DFT results

VZrC$_{2}$(10$\bar{1}$0) surface (No. 194) | DFT (r2SCAN) | surface energy: 1.90 J/m2
AlGa$_{7}$As$_{8}$(331) surface (No. 216) | r2SCAN+rVV10 (remark: may be polar) | surface energy: 1.07 J/m2
ZnIrSr(102) surface (No. 63) | DFT (r2SCAN) | surface energy: 0.83 J/m2
ZnHg$_{2}$S$_{3}$ (No. 36) | DFT (r2SCAN) | net magnetic moment: 0.00 μB/atom
BeZnTe$_{2}$ (No. 122) | hybrid DFT (HSE06) | theoretical least direct gap: 2.84 eV | theoretical band gap with spin-orbit coupling: 2.46 eV | density: 5.38 g/cm³ | energy above competing phases: 11 meV/atom
Y$_{4}$Pb$_{2}$N$_{3}$ (No. 164) | DFT (r2SCAN) (remark: the magnetic order is undecided) | largest atomic moment: 0.05 μB | magnetisation: 0.05 T | size of the spin polarisation at Fermi level: 9 %
Pt$_{2}$Cu$_{5}$PbO$_{12}$ (No. 201) | DFT (r2SCAN) | net magnetic moment: 0.15 μB/atom
Au$_{2}$Ta$_{3}$C$_{2}$(0001) surface (No. 164) | DFT (r2SCAN) | work function: 4.14 eV
TiTaMoC3 (Cmcm), dilute Cu solute | DFT (r2SCAN) | heat of solution of Cu: 3.21 eV | heat of solution of Cu at saturation: 3.21 eV | change of volume by one atom of Cu: 0.0 Å³ | excess of the heat at saturation over that from the element: 0.00 eV
Pt5Si3 (Pbam), (121) surface | DFT (r2SCAN) | surface energy: 1.14 J/m2
gamma2-Mn5Al8 (R3m) | DFT (r2SCAN) | density: 4.33 g/cm³ | energy above competing phases: 107 meV/atom | cohesive energy: 3.63 eV/atom | states at Fermi level: 0.41 per eV per atom
Pt$_{5}$Mn$_{4}$(301) surface (No. 139) | RPBE (remark: relaxed again to a volume 13% larger than its try's) | adsorption energy of O by RPBE: 0.03 eV | adsorption energy of CO by RPBE: -1.52 eV | adsorption energy of O less that of CO by RPBE: 1.55 eV
PdMg (No. 62) | DFT-LDA | shear modulus: 31 GPa | Young's modulus: 84 GPa
In$_{3}$Cd$_{2}$Cu$_{3}$Si$_{4}$S$_{16}$ (No. 81) | DFT (r2SCAN) | density: 3.65 g/cm³ | energy above competing phases: 4 meV/atom | cohesive energy: 3.83 eV/atom
Ir$_{3}$La$_{6}$O (No. 36) | DFT (r2SCAN) | volume: 28.3 Å³/atom
ReMnO$_{5}$ (No. 15) | DFT (r2SCAN) | volume: 14.9 Å³/atom
RbScO2 (Pna21), interstitial He | DFT (r2SCAN) | binding energy of one added He atom: -0.46 eV | volume that one added He atom takes up: 5.3 Å³ | change of the cell's net moment with one He atom added: 0.00 μB
V$_{2}$Zr$_{3}$Si$_{3}$C (No. 193) | DFT (r2SCAN) | volume: 15.0 Å³/atom
(11-2) CeGe7O16 surface (C2, no. 5) | DFT (r2SCAN) | surface energy: 0.92 J/m2
ScNbN (P4/nmm), (112) surface | DFT (r2SCAN) | surface energy: 1.85 J/m2
Be$_{3}$Mo$_{4}$B$_{5}$(10$\bar{1}$1) surface (No. 194) | DFT-LDA | surface energy: 2.41 J/m2
In$_{8}$Ag$_{8}$SbTe$_{7}$S$_{7}$I (No. 1) | HSEsol | theoretical band gap: 0.88 eV
TaCsSe$_{3}$ (No. 186) | r2SCAN+rVV10 | net magnetic moment: 0.00 μB/atom
Al$_{4}$Co$_{2}$FeMn (No. 166), v$_\text{Mn}^{×}$ defect | DFT (r2SCAN) | change of the net moment by a vacancy: 2.64 μB
CoNiSn3 (Pnma) | DFT (r2SCAN) | volume: 18.5 Å³/atom
LiMg$_{10}$O$_{10}$HF$_{2}$ (No. 166) | r2SCAN+rVV10 | density: 3.37 g/cm³ | energy above competing phases: 33 meV/atom | cohesive energy: 5.14 eV/atom
Be$_{3}$BN$_{3}$ (No. 194) | DFT (r2SCAN) | formation energy: -1.09 eV/atom
NiFeAs$_{4}$ (No. 10) | DFT (r2SCAN) | formation energy: -0.22 eV/atom
Al$_{3}$InO$_{6}$(011) surface (No. 33) | DFT (r2SCAN) (remark: may be polar) | surface energy: 1.28 J/m2
VGaI$_{2}$Br (No. 63) | r2SCAN+rVV10 | formation energy: -0.71 eV/atom
Tm$_{8}$C$_{3}$S$_{6}$ (No. 162) | DFT (r2SCAN) | shear modulus: 72 GPa | Young's modulus: 173 GPa
Co$_{2}$W$_{2}$BC (No. 26) | a learned potential, on a structure that the potential relaxed and DFT didn't | volume by a learned potential, on a structure that it relaxed and DFT didn't: 9.90 Å³ per atom | formation energy by a learned potential, on a structure that it relaxed and DFT didn't: -0.097 eV per atom | energy above rivals by a learned potential, on a structure that it relaxed and DFT didn't: 156 meV per atom